DFT results

r2SCAN+rVV10 predicts that TaSe4Cl6 (space group P-1) has an average Bader charge of Ta of 2.61 e, an average Bader charge of Se of 0.19 e and an average Bader charge of Cl of -0.56 e.
r2SCAN+rVV10 gives BaBiAs₂ (space group No. 12) an average Bader charge of Ba of 1.32 e, an average Bader charge of Bi of 0.13 e and an average Bader charge of As of -0.73 e.
r2SCAN predicts that Cu₃Rh₃S₈ (space group No. 166) has an average Bader charge of Cu of 0.67 e, an average Bader charge of Rh of 0.65 e and an average Bader charge of S of -0.49 e.
r2SCAN predicts that Co₂Pd₄As₃ (space group No. 38) has an average Bader charge of Co of 0.22 e, an average Bader charge of Pd of -0.05 e and an average Bader charge of As of -0.08 e.
r2SCAN gives Nb₃PdC (space group No. 63) an average Bader charge of Nb of 1.16 e, an average Bader charge of Pd of -1.50 e and an average Bader charge of C of -1.97 e.
r2SCAN+U predicts that Mn₃PaO₆ (space group No. 1) has an average Bader charge of Mn of 1.63 e, an average Bader charge of Pa of 2.91 e and an average Bader charge of O of -1.30 e.
r2SCAN+rVV10 predicts that Ca₂AcSnN (space group No. 123) has an average Bader charge of Ca of 1.36 e, an average Bader charge of Ac of 1.61 e, an average Bader charge of Sn of -2.31 e and an average Bader charge of N of -2.03 e.
r2SCAN+rVV10 predicts that NaGaHfCl₆ (space group No. 163) has an average Bader charge of Na of 0.88 e, an average Bader charge of Ga of 0.80 e, an average Bader charge of Hf of 2.50 e and an average Bader charge of Cl of -0.70 e.